Computed values

formula	space group	theory	remark	result
TiAgGa	P4/nmm	PET-MAD-S 1.6 (machine-learned potential)	-	VRH shear modulus G 39.77 GPa; modulus of elasticity (Hill average) 105.4 GPa; elastic stiffness c11 165.5 GPa; elastic stiffness c12 46.58 GPa; elastic stiffness c13 87.63 GPa; elastic stiffness c33 128.7 GPa
ordered Ga0.6In0.4Bi	I-4m2, tetragonal	PET-OMAD-S (machine-learned potential)	-	VRH shear modulus G 15.29 GPa; modulus of elasticity (Hill average) 40.38 GPa; elastic stiffness c11 60.69 GPa; elastic stiffness c12 20.06 GPa; elastic stiffness c13 31.28 GPa; elastic stiffness c33 50.49 GPa
TlHF2	R-3m, rhombohedral	PET-MAD-S 1.6 (machine-learned potential)	-	VRH shear modulus G 2.93 GPa; modulus of elasticity (Hill average) 8.43 GPa; elastic stiffness c11 30.09 GPa; elastic stiffness c12 19.92 GPa; elastic stiffness c13 20.64 GPa; elastic stiffness c33 31.10 GPa
Ca2La2CuAgP4	Cm, monoclinic	MACE-MPA-0 (machine-learned potential)	-	VRH shear modulus G 16.33 GPa; modulus of elasticity (Hill average) 44.10 GPa; ν_VRH 0.350; longitudinal sound speed in the polycrystalline material 4.011 km s⁻¹; polycrystalline transverse sound velocity 1.925 km s⁻¹; θD from the mean sound velocity 221.5 K
CaZn3Bi2N6	P1, triclinic	PBEsol	-	VRH shear modulus G 42.64 GPa; modulus of elasticity (Hill average) 113.9 GPa; maximum zone-centre phonon frequency ω_max of the modelled cell 628.3 cm⁻¹; ν_VRH 0.336; longitudinal sound speed in the polycrystalline material 4.964 km s⁻¹; polycrystalline transverse sound velocity 2.468 km s⁻¹
KIF6 (potassium hexafluoroiodate)	R-3, rhombohedral	SevenNet-0 (machine-learned potential)	doubtful	VRH shear modulus G 3.65 GPa; modulus of elasticity (Hill average) 10.17 GPa; elastic stiffness c11 19.10 GPa; elastic stiffness c12 17.47 GPa; elastic stiffness c13 8.04 GPa; elastic stiffness c33 36.50 GPa
K2CuIrH6	P-3m1, trigonal	MACE-MPA-0+D3(BJ) (machine-learned potential)	-	VRH shear modulus G 15.10 GPa; modulus of elasticity (Hill average) 39.14 GPa; elastic stiffness c11 46.18 GPa; elastic stiffness c12 18.80 GPa; elastic stiffness c13 3.99 GPa; elastic stiffness c33 173.4 GPa
MoCd4	Im-3m, cubic	MACE-MPA-0 (machine-learned potential)	-	VRH shear modulus G 22.26 GPa; modulus of elasticity (Hill average) 58.16 GPa; elastic stiffness c11 60.78 GPa; elastic stiffness c12 44.84 GPa; elastic stiffness c44 42.90 GPa; ν_VRH 0.307
ordered Ga0.5Al0.5P0.25Sb0.75	Fmm2, orthorhombic	PET-OMat-S (machine-learned potential)	-	VRH shear modulus G 31.69 GPa; modulus of elasticity (Hill average) 79.24 GPa; maximum zone-centre phonon frequency ω_max of the modelled cell 381.1 cm⁻¹; ν_VRH 0.250; empirically predicted hardness HV 4.786 GPa; longitudinal sound speed in the polycrystalline material 4.622 km s⁻¹
SrIn5	F-43m, cubic	PET-OMAD-S (machine-learned potential)	-	VRH shear modulus G 8.81 GPa; modulus of elasticity (Hill average) 24.59 GPa; elastic stiffness c11 55.77 GPa; elastic stiffness c12 30.58 GPa; elastic stiffness c44 6.92 GPa; ν_VRH 0.395
KBiF6 (potassium hexafluorobismuthate)	P312, trigonal	PET-MAD-S 1.6 (machine-learned potential)	-	VRH shear modulus G 5.06 GPa; modulus of elasticity (Hill average) 13.29 GPa; elastic stiffness c11 16.15 GPa; elastic stiffness c12 7.58 GPa; elastic stiffness c13 9.35 GPa; elastic stiffness c33 25.51 GPa
ordered AlSb0.75As0.25	P2_1, monoclinic	PET-OMAD-S+D3(BJ) (machine-learned potential)	-	VRH shear modulus G 25.92 GPa; modulus of elasticity (Hill average) 67.63 GPa; maximum zone-centre phonon frequency ω_max of the modelled cell 327.9 cm⁻¹; AlAs–AlSb mixing energy (Pa-3 endmembers as reference) 11.47 meV/atom; ν_VRH 0.305; empirically predicted hardness HV 3.913 GPa